Simulation summary

Formula & Symmetry & Case & Method & Result & experimental value \\
\hline
Zr7Cu2Te2 & Imm2 & - & DFT-r2SCAN & shear modulus 49 GPa; elastic modulus (E) 127 GPa & - \\
FeCr(BO3)2 & R-3 & - & r²SCAN+U & maximum local moment m_max 4.06 Bohr magnetons; net magnetization 0.26 T; ferromagnetic stabilization energy relative to the lowest competing magnetic order -58.2 meV per magnetic atom & - \\
TlTe & No. 140 & - & DFT-PBE & mass density 7.91 g/cm3; atomization energy per atom 2.40 eV per atom; Fermi-level density of states 0.06 per eV per atom & TlTe (tetragonal, I4/mcm): density 8.42 g/cm³ \\
Cu2ZnTcO6 & P-1 & - & DFT-r2SCAN & calculated Eg 0.53 eV & - \\
Nb4Se & No. 84 & - & r²SCAN+rVV10 & formation energy from the elements -0.38 eV per atom & - \\
Rb2Ti3Ru3Te6 & P-6 & - & DFT-HSE06 & calculated Eg 0.64 eV & - \\
LiOCN & No. 160 & compare: mixture & PBEsol against the same mixture & formation energy with respect to competing phases (PBEsol) 126 meV atom⁻¹ & - \\
AuPdRbCl4 & No. 2 & - & DFT-r2SCAN & calculated minimum direct energy gap 1.65 eV & - \\
AlP & No. 223 & - & DFT-r2SCAN & volume per atom 25.4 Å3/atom & - \\
HgBiO2I & No. 11 & - & DFT-HSE06 & net magnetization 0.00 Bohr magnetons per atom & - \\
alpha-W2C & No. 164 & - & DFT-r2SCAN & mass density 16.82 g/cm3; atomization energy per atom 7.78 eV per atom; Fermi-level density of states 0.455 per eV per atom & density 17.34 g/cm³ (Mo2C type, x-ray); W2C (hexagonal): cohesive energy 8.44 eV per atom (atomization energy from thermochemical data at 298 K) \\
GaTb3Ca2Si2 & No. 63 & - & DFT-r2SCAN & mass density 5.42 g/cm3; energy above the convex hull of competing phases 72 meV atom⁻¹; Fermi-level density of states 0.21 per eV per atom & - \\
MoMg2O5 & No. 141 & nonmagnetic calculation & r²SCAN+U & formation energy from the elements -2.42 eV per atom & - \\
Rb2PtCl5 & P4/mmm & - & r²SCAN+rVV10 & net magnetization 0.00 Bohr magnetons per atom & - \\
LiNbB2O6 & No. 148 & - & DFT-HSE06 & formation energy from the elements -2.53 eV per atom & - \\
Li3CsCl4 & No. 119 & - & DD-r²SCANH with spin-orbit coupling & minimum direct energy gap less the fundamental gap with the dielectric-dependent hybrid DD-r²SCANH 0.00 eV & - \\
CsMn2SnAs3 & Pmm2 & - & r²SCAN+rVV10 & volume per atom 26.8 Å3/atom & - \\
Co(OH)F & Pnma & - & r²SCAN+U+rVV10 & mass density 4.26 g/cm3; energy above the convex hull of competing phases -10 meV atom⁻¹ & - \\
PbTlI3 & No. 63 & - & DFT-PBE & mass density 6.03 g/cm3; energy above the convex hull of competing phases 11 meV atom⁻¹; atomization energy per atom 2.44 eV per atom & density 6.39 g/cm³ (single crystal) \\
epsilon-V4Ag2O11 & - & - & DFT-r2SCAN & formation energy from the elements -2.12 eV per atom & - \\
OsReB4 & No. 51 & - & DFT-PBE & net magnetization 0.00 Bohr magnetons per atom & - \\
Sn2Ir2NbZr & No. 160 & - & DFT-r2SCAN & formation energy from the elements -0.73 eV per atom & - \\
Sr3Cu2O4I2 & I4/mmm & - & r²SCAN+rVV10 & maximum local moment m_max 0.48 Bohr magnetons; net magnetization 0.00 T; ferromagnetic stabilization energy relative to the lowest competing magnetic order -54 meV per magnetic atom & - \\
Gd4TlO4Br & No. 131 & - & DFT-r2SCAN & calculated Eg 0.00 eV & - \\